A-type La2O3, Mn atom occupying a La lattice site, charge 0, spin 2, about C1 symmetry, nucleus: Mn with 4 O at 1.89 to 1.93 Å, part of the defect and with the most spin by hybrid DFT (HSE06) (remark: not checked against measurements) => ⁵⁵Mn quadrupole coupling constant C_Q 72.2 MHz, quadrupole asymmetry parameter 0.25
wurtzite GaN [P63mc], Mn on Ga's site next to O on N's site, charge +1, spin 2, about Cs symmetry, nucleus: Mn with 3 N at 1.93 to 1.94 Å and 1 O at 2.15 Å, part of the defect and with the most spin by DD-PBE0 on HSE06 geometries (remark: not checked against measurements) => ⁵⁵Mn quadrupole coupling constant C_Q 66.6 MHz
HfO4Si [I4_1/amd, no. 141], Mn atom occupying a Hf lattice site, charge 0, spin 3/2, about C2v symmetry, nucleus: Mn with 6 O at 1.91 to 2.11 Å, part of the defect and with the most spin by DD-PBE0 on HSE06 geometries (remark: not checked against measurements) => ⁵⁵Mn quadrupole coupling constant C_Q -32.3 MHz
diamond-cubic Ge [Fd-3m, no. 227], interstitial Mn, at the measured lattice, charge +1, spin 2, about C3v symmetry, nucleus: Mn with 10 Ge at 2.46 to 2.89 Å, part of the defect and with the most spin by DD-PBE0 on HSE06 geometries (remark: not checked against measurements) => ⁵⁵Mn quadrupole coupling constant C_Q -47.2 MHz
cubic BN, Mn atom occupying a B lattice site, charge -1, spin 5/2, about Td symmetry, nucleus: Mn with 4 N at 1.86 Å, part of the defect and with the most spin by r2SCAN on HSE06 geometries (remark: not checked against measurements) => ⁵⁵Mn quadrupole coupling constant C_Q 0.00 MHz